Computed values

compound; system; functional; remark; zero-point correction to the co-adsorption energy of both molecules before reaction [eV]; zero-point correction to the reaction energy (from the separated reactants to the separated products) [eV]
silanol-terminated SiO2(101) in the α-cristobalite structure, α_OH = 4.9 OH/nm² (single silanols only); "reaction O-HfBr3* + H2O + H2O → O-HfBr2(OH)* + HBr + H2O (co-reactant's ligand exchange; following O-H* + HfBr4 → O-HfBr3* + HBr; the grafted Hf is bonded to one O and one OH of the surface), 1.63 nm² cell"; r²SCAN+rVV10; -; 0.24; -0.07
hydroxylated monoclinic HfO2(-111), with 2.3 terminal OH and 2.3 bridging OH per nm²; etch step *Hf + *OH + HF(g) + NH3(g) → *Hf-F + H2O(g) + NH3(g) (HF turning OH into H2O, with NH3 as the proton's relay), 1.31 nm² cell; r²SCAN+rVV10; -; 0.21; 0.00
(0001) surface of β-Si3N4 terminated by Cl (6.0 nm⁻²) and NH (6.0 nm⁻²); etch step (*N)2(*NH)SiCl + HF(g) + NH3(g) → (*N)2(*NH)SiF + HCl(g) + NH3(g) (HF replacing Cl, with NH3 as the proton's relay), 1.50 nm² cell; r²SCAN+rVV10; -; 0.15; -0.03
Ge(100)-2×1 with the dangling bond of every dimer atom saturated by one H; etch step (*Ge)2(*GeH)GeF + HF(g) + NH3(g) → (*Ge)(*GeH)GeF2 + *GeH + NH3(g) (HF breaking the Ge-Ge back bond, with NH3 as the proton's relay), 1.28 nm² cell; r²SCAN+rVV10; -; 0.15; 0.00
slab of Si0.5Ge0.5(100) with OH and H bonded to the Si and Ge atoms of each dimer, respectively, on alternating sides of the row; etch step (*Ge)2(*GeH)Si(OH) + HF(g) + H2O(g) → (*Ge)2(*GeH)SiF + H2O(g) + H2O(g) (HF replacing OH, with H2O as the proton's relay), at the Si that starts bonded to O at 1.66, Ge at 2.39, Ge at 2.39 and Ge at 2.46 Å, whose 1.66 Å bond breaks, 1.22 nm² cell; r²SCAN+rVV10; one random arrangement of the alloy; 0.21; 0.03